GaAlN2 (No. 6), -1.2% equibiaxial strain in (010) / PET-MAD-S 1.6 (machine-learned potential) / strain energy: 3.912 meV/atom / half-trace of the in-plane stress tensor (compression negative): -4.829 GPa
GaAlNAs (P3m1), +4.5% uniaxial strain along [1-100] / PET-OMat-S (machine-learned potential) / strain energy: 9.087 meV/atom / longitudinal stress in uniaxial tension (+) or compression (−): 3.206 GPa
FePdPt2 (No. 47), +0.75% shear deformation between [010] and [100] / EAM (force field) / strain energy: 0.245 meV/atom / shearing stress: 0.754 GPa
CdSnSiGeO7 (No. 1), uniaxially strained by +2.4% along [010], zero transverse strain / PET-OMAD-S (machine-learned potential) / strain energy: 4.771 meV/atom / longitudinal stress in uniaxial tension (+) or compression (−): 5.043 GPa